hexagonal nickel oxide NiO (space group #186), on the lattice of ZnO; revPBE; DOS near E$_F$ (about ±0.2 eV): 0.846 states/eV per atom; mean Fermi speed: 1.983 10⁵ m/s; spin polarization near the Fermi level: -83.85 %; maximum local spin moment: 1.549 Bohr magnetons [experiment: unstrained NiO (Fm-3m): ordered moment = 1.9 μB (for Ni)]
trigonal TaSnS$_3$Se (space group #156); PBE+D3(BJ); DOS near E$_F$ (about ±0.2 eV): 0.434 states/eV per atom
TiWMoAl (space group F-43m); DFT-PBEsol; DOS near E$_F$ (about ±0.2 eV): 1.032 states/eV per atom; mean Fermi speed: 2.499 10⁵ m/s
hexagonal AgZn$_3$ intermetallic (space group #187); DFT-PBE (remark: doubtful); DOS near E$_F$ (about ±0.2 eV): 0.209 states/eV per atom; mean Fermi speed: 12.26 10⁵ m/s